We ran PBEsol on rhombohedral Al2AsP (11-20) (space group R3m, no. 160) (film 5.9 angstroms in thickness) and found that its ionization potential is 5.5 eV.

In experiments on SZn (phase not stated), the ionisation energy is 7.5 eV (photothreshold). When rhombohedral SZn (11-20) (space group R3m, no. 160) (film 7.7 angstroms in thickness) is calculated with PBEsol+D3(BJ), the ionization potential is 6.1 eV.

When neutral hydrogen at an interstitial site in orthorhombic CuRbS3Th (space group Cmcm, no. 63) (36-atom supercell) is calculated with HSE03, the calculated E_gap (HOMO-LUMO) is 1.370 eV, the total magnetic moment per cell is 1 Bohr magnetons and the largest local magnetic moment (spin contribution) is 0.430 Bohr magnetons.

When a neutral Na vacancy in NaNCO (space group R3m) (32-atom cell) is calculated with PBE, the total magnetic moment per cell is 0.997 Bohr magnetons and the largest local magnetic moment (spin contribution) is 0.088 Bohr magnetons.

We ran PET-OMat-S (machine-learned potential) on orthorhombic Co4Fe (space group Immm, no. 71) and found that its average volume per atom is 11 A^3/atom.

We ran SCAN on trigonal Ge2SiSn3 (space group P3m1, no. 156) (remark: doubtful) and found that its average DOS within approximately ±0.4 eV of the Fermi level is 0.053 states/eV per atom.

Experimentally, O2Si (amorphous) has an ionisation energy of 9.4 eV. We ran HSE06@PBE on alpha-quartz O2Si (0001) (space group P3_221, no. 154) (film 7.3 angstroms in thickness) and found that its ionization potential is 9.9 eV.

When orthorhombic MgS5Zn4 (space group Imm2, no. 44) is calculated with MACE-MPA-0 (machine-learned potential), the arithmetic mean of the Voigt and Reuss shear moduli is 27.55 GPa, the Hill-averaged Young's modulus is 72.76 GPa, the highest Γ-point phonon frequency of the simulation cell is 335.8 cm^-1, the Voigt-Reuss-Hill Poisson ratio ν_VRH is 0.321, the longitudinal wave speed cL in a polycrystal is 5.409 km s⁻¹ and the polycrystalline shear wave velocity is 2.780 km s⁻¹.